bare TiN(100) versus amorphous Si3N4 with 4.3 NH2 and 4.3 NH per nm², initial uptake of RuO4 after the inhibitor pyridine (100 Pa; a full layer wherever it stays), precursor at 10 Pa by transition-state theory on rev-vdW-DF2//r2SCAN+rVV10 (no better than guessing on published processes) (remark: this method missed its lab check on sticking probabilities; first steps on ideal surfaces, not a film's selectivity; one patch of a glass that a learned potential made; the slab has a lower form; this approach missed its lab check on selectivity; uptake on TiN(100) may be too high) => log₁₀(r(TiN(100))/r(Si3N4)), T = 150 °C 9.5, log₁₀(r(TiN(100))/r(Si3N4)), T = 250 °C 9.0